We ran DFT-LDA on BaPbNb2O6 in P4/mmm (P4/mmm order with 33% unlike pairs) and found that its calculated E_g is 0.00 eV.
When BaPbHf2O6 in Pmm2 (+1.6% uniaxial strain along [001]) is calculated with HSE06@PBE, the calculated E_g is 4.96 eV.
We ran optB86b-vdW+U on Li4MnCo3O8 in R-3m (remark: doubtful: the run may have ended in a false, metastable or unconverged electronic or spin state) and found that its calculated E_g is 0.00 eV.
We ran DFT (r2SCAN) on YSc2AlN4 in P2/m and found that its calculated E_g is 0.69 eV.
When LaMn2SbBi in P3m1 is calculated with DFT (r2SCAN), the calculated E_g is 0.00 eV.
We ran DFT (PBEsol) on Li2TaNbO6 in R3 (-2.25% uniaxial strain along [0001]) and found that its calculated E_g is 3.52 eV.
We ran DFT (PBE) on Ru9Pt in P-6m2 (at 1.5 GPa) and found that its calculated E_g is 0.00 eV.
When InGaPSb in Pmm2 (+2.4% biaxial strain in the (100) plane, other dimensions held) is calculated with vdW-DF-cx, the calculated E_g is 0.00 eV.